crystal  space group  system  experiment  theory  remark  result
InBPSb  R3m  at 3 GPa  -  DFT-PBEsol  -  m_h* (harmonic average over directions) 0.173 m0; isotropic shear modulus μ (Hill approximation) 47.27 GPa; aggregate Young's modulus Y (VRH) 120.7 GPa; elastic stiffness coefficient c11 157.7 GPa; elastic stiffness coefficient c12 52.21 GPa
CO2  P6222  -  -  DFT-PBEsol  doubtful  m_h* (harmonic average over directions) 1.742 m0
TlGaPAs  Pmm2  -  -  mBJ  doubtful: the gap is so narrow that the bands may be inverted  m_h* (harmonic average over directions) 0.060 m0
tungstia  Cmcm  -3% uniaxial strain along [100]  -  revPBE  doubtful  m_h* (harmonic average over directions) 1.579 m0
Li2TaNbO6  C2/m  -  -  DFT-PBE  -  m_h* (harmonic average over directions) 1.628 m0; energy relative to the C2 ordering -0.744 meV per atom
PbAsO3  Fm-3m  -  -  DFT-PBE  -  m_h* (harmonic average over directions) 0.913 m0
ZrTi3O8  Cmmm  -2.4% biaxial strain in the (010) plane  -  DFT-PBE  -  m_h* (harmonic average over directions) 3.027 m0; strain energy E_s 25.70 meV per atom; mean biaxial stress (tension positive) -15.61 GPa
MgCdSnGeO6  R3  -  -  optB88-vdW  -  m_h* (harmonic average over directions) 2.064 m0
MgZn2O3  R3  -  -  DFT-PBEsol  -  m_h* (harmonic average over directions) 0.692 m0
W4Se7Te  P3m1  -1.5% biaxial strain in the (0001) plane  -  PBE+D3(BJ)  -  m_h* (harmonic average over directions) 1.558 m0; strain energy E_s 6.799 meV per atom; mean biaxial stress (tension positive) -3.579 GPa
wurtzite AlN  P63mc  -  shear modulus 126 GPa (ceramic, hot-pressed), Young's modulus 330 GPa (hexagonal), C11 410 GPa, C12 149 GPa  DFT (LDA)  -  m_h* (harmonic average over directions) 0.679 m0; isotropic shear modulus μ (Hill approximation) 128.0 GPa; aggregate Young's modulus Y (VRH) 317.4 GPa; elastic stiffness coefficient c11 393.9 GPa; elastic stiffness coefficient c12 133.2 GPa
TiSi2O6  C2  -  -  DFT-PBE  -  m_h* (harmonic average over directions) 2.671 m0